Formula; Symmetry; Case; Theory; Remark; Result
H2 Ra2 S1; I4/mmm; -; GGA-PBEsol; -; average volume per atom 24 Å^3/atom
Y4CuIn; P21/m; (010) surface, 10.4 Å film; HSE; doubtful: it includes the strain energy of another functional's geometry; surface energy per unit area 1.2 J/m2
Nb1 S8 Ta1 W2; P3m1; neutral W-site vacancy (site 1 of 2), 36-atom cell; rVV10; -; N(E) within ~0.4 eV of E_F 0.420 states/eV per atom
Cs2NaTiF6; Fm-3m; -; r²SCAN; doubtful: the run may have ended in a false, metastable or unconverged electronic or spin state; "N(E) within ~0.2 eV of E_F 0.826 states/eV per atom; spin polarisation of the electronic states near the Fermi level 100 %"
Ge2 K2 O7 Pb1 Sr1; P3; -; r2SCAN50; -; theoretical band-gap energy 7.6 eV
Al2 Nb2 Ti1; P4/mbm; Hf-on-Ti substitution, 1 in 6; GGA-PBEsol; -; substitutional energy -0.2 eV
Mn2Hf3S8; C2/m; -; PET-OMat-S (machine-learned potential); -; bulk modulus K 56 GPa
MoRu4Al3; P4/mmm; neutral Ru vacancy, 32-atom cell, from the pure elements; PET-OMAD-S (machine-learned potential); -; defect formation energy 2.1 eV
Ge2 Ir1 La1; -; (001)-oriented film, about 9 Å thick, with Cu for the outermost Ir; BLYP; -; workfunction 3.3 eV
Ga1 Pd1 U1; P-62m; (10-10) slab, 11.7 Å film; GGA-PBEsol; -; net magnetization 0.8 μB/atom
As1 In7 N3 P3; Cm; Pb-on-In substitution (site 3 of 7), 1 in 14; optB88-vdW; -; N(E) within ~0.4 eV of E_F 0.134 states/eV per atom
Y2BiO2; I4/mmm; Er substituting for Y, 1 in 10; GGA-PBEsol; doubtful; N(E) within ~0.4 eV of E_F 0.350 states/eV per atom
Sb2 Se2 Te1; R-3m; Ni-on-Sb substitution, 1 in 26; r²SCAN; doubtful: the moment doesn't fit the electron count, so bands are partly filled on this k-mesh; "net spin magnetization integrated over the cell 2.026 μB; largest single-site spin moment (m_max) 1.306 μB"
Al2 Ir2 Ni1 Ru3; -; (110)-oriented film, about 8 Å thick (on the ordered crystal's own axes), with Ga for the outermost Al; HSE; -; workfunction 5.1 eV
Fe3Ni2Cu; C2; -; rVV10; -; net magnetization 1.4 μB/atom
In2 Mg1 Sc3; P-3m1; -; DFT-LDA; doubtful: it includes the strain energy of another functional's geometry; heat of formation -0.4 eV/atom
Cu1 Mg1 P1; F-43m; -; HSE; -; "a 5.830 angstrom; density 3.984 g cm⁻³; mean distance to the closest neighbouring atom 2.524 angstrom; shortest interatomic contact 2.524 angstrom"
Ba1 Se4 Ti1 Zn1; P4/nbm; -; mBEEF; doubtful: it includes the strain energy of another functional's geometry; heat of formation -1.4 eV/atom
Ge3 S4 Se4 Sn1; P222; -; PET-MAD-S 1.6+D3(BJ) (machine-learned potential); doubtful: it relaxed to a cell whose proportions differ from the given one's by over 8%; "max. Γ phonon freq. (computed cell) 441.1 1/cm; enthalpy of mixing ΔH_mix from the Pccm end members SnSSe and GeSSe 8.253 meV per atom"
Br6 Ca1 Th1; Pmma; freestanding sheet, 2 layers; SCAN+rVV10; doubtful: the cell may not be fully relaxed; E_vac − E_VBM 6.8 eV
Si2C; Cm; N substituting for C (site 3 of 4), 12.5% N; GFN1-xTB (tight binding); -; N(E) within ~0.4 eV of E_F 0.212 states/eV per atom
Ba2 Bi1 Mg1 O6; Fm-3m; Cd-on-Mg substitution, 1 in 4; MACE-MPA-0 (machine-learned potential); -; substitutional energy 3.5 eV
Hf5ZrN6; Cm; neutral C interstitial, 36-atom cell; HSE12s; -; N(E) within ~0.4 eV of E_F 0.197 states/eV per atom
Cr1 Fe1 La1 P2; I-4m2; W-on-Cr substitution, 1 in 5; GGA-PBEsol; -; "N(E) within ~0.4 eV of E_F 0.778 states/eV per atom; spin polarisation of the electronic states near the Fermi level -13.93 %; net spin magnetization integrated over the cell 12.17 μB; largest single-site spin moment (m_max) 1.452 μB"
Ca1 Mg3 Sr2; P4/mmm; (110) slab, 5.7 Å film; MACE-MPA-0 (machine-learned potential); -; surface energy per unit area 0.4 J/m2
Ir2 Si2 Ta1 Zr1; P2_1/m; Al-on-Si substitution (9-fold site), 1 in 8; HSE; -; substitutional energy 0.9 eV
Bi1 Nb1 Ti6; Amm2; -; vdW-DF3-opt2; -; N(E) within ~0.4 eV of E_F 1.230 states/eV per atom
Ba3 P4 Zn2; C2/m; -; PET-OMAD-S (machine-learned potential); -; "G_H 29.61 GPa; VRH-averaged elastic modulus E 73.02 GPa; Poisson's ratio (Voigt–Reuss–Hill average) 0.233; longitudinal wave speed c_L in a polycrystal 4.157 km/s; S-wave velocity of the polycrystalline material 2.453 km/s; θ_D from elastic constants 276.7 K"
MnFe6Co; I4/mmm; neutral Fe vacancy (next to 2 Co, 4 Fe and 2 Mn), 32-atom cell, from the pure elements; SevenNet-l3i5 (machine-learned potential); doubtful: it relaxed to a cell whose proportions differ from the given one's by over 8%; defect formation energy 1.2 eV
Ge8 Si1 Sn7; Cm; neutral Ge-site vacancy (site 5 of 8), 48-atom cell; HSE; doubtful: a label or description may not fit the structure that was computed; N(E) within ~0.4 eV of E_F 0.151 states/eV per atom
Cd1 Hg2 S3; C2; Zn-on-Hg substitution, 1 in 8; BEEF-vdW; -; substitutional energy -1.0 eV
Sc2SeS; R3m; neutral Sc vacancy (site 2 of 2), 52-atom cell, from the pure elements; HSE; doubtful: it includes the strain energy of another functional's geometry; defect formation energy 1.9 eV